Computed values

Q: What does r²SCAN give for an O atom (bonded to 1 In, 1 Ga and 2 Zn; 3.11 Å from the defect) at interstitial H (charge +1; as a hydroxyl; nearest metals In at 2.6 Å, Zn at 2.6 Å, In at 2.6 Å, Ga at 2.7 Å and Zn at 2.9 Å) in amorphous InGaZnO<sub>4</sub> generated with a cooling rate of 3 K/ps (remark: not checked against measurements; a learned potential made the glass; includes a lasting rearrangement of the glass; without the cell's charged background, about 0.2 eV higher per unit of positive charge; with the core hole its sign may differ)?
A: The ΔE<sub>B</sub>(O 1s, initial state) with respect to the pristine-film O average is 0.14 eV and the O 1s binding energy shift in the initial-state approximation, relative to the same atom without the defect is 0.04 eV.